First-principles data

Na2ClF6 (P21/c) by r2SCAN -> net spin moment 0.0 μB/atom
scandium hafnium indium carbide ScHf2InC (P4/mmm, #123) by r2SCAN -> absorptive part of the interband relative permittivity at 0.5 eV 0.41, absorptive part of the interband relative permittivity at 0.75 eV 1.8, absorptive part of the interband relative permittivity at 1 eV 5.1, absorptive part of the interband relative permittivity at 1.25 eV 9.5, absorptive part of the interband relative permittivity at 1.5 eV 10, absorptive part of the interband relative permittivity at 2 eV 14
barium copper molybdenum fluoride Ba2CuMo2F14 (C2/c, #15) by r²SCAN+U shifted to the HSE06 gap -> n_∞ 1.61, high-frequency dielectric constant 2.59, 589 nm refractive index 1.64, long-wavelength birefringence 0.018, birefringence (λ = 589 nm) 0.027, threshold energy for direct absorption of 1 per micrometer 2.70 eV
intermetallic LaNiPdSn2 (P4/nmm, #129) by r2SCAN -> L* value 74, redness (a*) 2, b* (CIELAB color) 10, chroma in the CIE L*a*b* colour space 10
La2Y3Ir2 (C2/m) by r2SCAN -> lanthanum 5d density of states at the Fermi energy per eV per lanthanum atom 1.32, lanthanum 4f density of states at the Fermi energy per eV per lanthanum atom 0.11, yttrium 4d density of states at the Fermi energy per eV per yttrium atom 0.84, iridium 5d density of states at the Fermi energy per eV per iridium atom 0.19
praseodymium cobalt boride Pr5Co2B6 (R-3m, #166) by r2SCAN -> absorptive part of the interband relative permittivity at 3 eV 20, absorptive part of the interband relative permittivity at 5 eV 7.0
cesium thallium iodide Cs5TlI6 (C2/m, #12) by r²SCAN+rVV10 -> ΔE_f -1.6 eV/atom
lanthanum copper nickel oxide La2CuNiO6 (P-1, #2) by r²SCAN+U -> net spin moment 0.0 μB/atom